{"compound": "amorphous SiO2 with 1.4 free OH per nm²", "system": "reaction Si* + SnCl4(g) → [1 Sn in Si's place]* + SiCl4(g) at a top Si atom (originally bonded to 4 O), 1.45 nm² cell", "method": "ωB97M-V//r2SCAN+rVV10", "remark": "not checked against measurements; another Si also takes a fifth neighbour, which the equation doesn't show; one patch of a glass that a learned potential made; the site is in a strained three-membered ring; the surface is metastable, as it has a lower form", "ΔE_conv [eV]": 2.39}
{"compound": "uncovered (110) surface of TiO2 in the rutile structure", "system": "reaction Ti* + 2 Zn(CH3)2(g) → [2 Zn in Ti's place]* + Ti(CH3)4(g) at a top Ti atom (originally bonded to 5 O), surface area of 1.15 nm² per cell", "method": "ωB97M-V//r2SCAN+rVV10", "remark": "not checked against measurements; sensitive to the slab's thickness", "ΔE_conv [eV]": 3.27}